Calculated properties

compound, space group, method, result
eta-carbide-type Pt₂Zr₄O, -, r2SCAN, PDOS(EF) of zirconium 4d orbitals per eV per atom of Zr 1.10; PDOS(EF) of platinum 5d orbitals per eV per atom of Pt 0.33; PDOS(EF) of oxygen 2p orbitals per eV per atom of O 0.068
Gd3AlO, Pm-3m, r2SCAN, imaginary part of the interband dielectric function at 3 eV 10; imaginary part of the interband dielectric function at 5 eV 5.5
Gd₄Se₃S₄, C2/m, r2SCAN+rVV10 shifted to the HSE06 gap, "refractive index along the b axis at 589 nm 2.66; n (λ = 589 nm, E at 50° to c) 2.72; n (λ = 589 nm, E at 34° to a) 2.73"
NaNi₃C₄O₁₂, R32, r2SCAN+U, ΔEf -1.5 eV atom⁻¹
Hf3Ir2Si3, Cmcm, r2SCAN, Si–Si nearest-neighbor distance 2.36 angstrom; closest Ir–Si contact distance 2.38 angstrom; closest Hf–Si contact distance 2.70 angstrom
LaPtCu₂Ga₂ intermetallic, Cmmm, r2SCAN, CIELAB lightness 79; a* -1; b* (CIELAB color) 12; colour coordinate C* (CIELAB) 12
Fe₄RuIr₃ intermetallic, I4/mmm, r2SCAN, ρλ along the worst axis 25.1 ×10⁻¹⁶ Ω m²
FeAuBr3Cl, P1, r2SCAN+U+rVV10, hole effective mass at 5° from [111] 0.43 mₑ; hole effective mass at 10° from [1−10] 2.7 mₑ; hole effective mass at 8° from [11−1] 3.9 mₑ